First-principles data

Calculations on the recoil ejection of SiHF2 from the surface of hydrogen-terminated silicon (110) surface (one H per topmost atom) after uptake of 1.6 HF per square nanometer (center-of-mass impulse on SiHF2 along the outward normal, with its Si atom 0.91 Å below the highest atom and 1 Si-Si bond to the substrate, cell area 1.25 nm², T = 0 K) with PBEsol on r²SCAN geometries (remark: the same calculation in r2SCAN missed its lab check on differences between elements' cohesive energies) yield an unrelaxed removal energy of neutral SiHF2 (all atoms fixed) of 3.10 eV.

With PBEsol on r²SCAN geometries, we obtain for the recoil ejection of HfF4 from the surface of fluorinated monoclinic HfO2(-111), with 18.3 F per nm², then modified (O replaced by 2 F: 2.3 per nm²) (HfF4 incl. shared ligands, outward surface-normal kick, 3 Hf-F, 2 F-Hf surface bonds, Hf 1.52 Å below the top atom, 1.31 nm² cell, 0 K) (remark: not checked against measurements) an unrelaxed removal energy of neutral HfF4 (all atoms fixed) of 10.01 eV.

With RPBE on r²SCAN geometries, we obtain for the recoil ejection of Mo from the surface of pristine Mo(100) after an uptake of 2.5 N atoms nm⁻² (outward normal recoil of Mo (9 Mo-Mo, 2 Mo-N surface bonds, depth 0.47 Å below the top atom), cell area 0.79 nm², 0 K) (remark: the same calculation in r2SCAN missed its lab check on differences between elements' cohesive energies) an unrelaxed removal energy of neutral Mo (all atoms fixed) of 6.56 eV.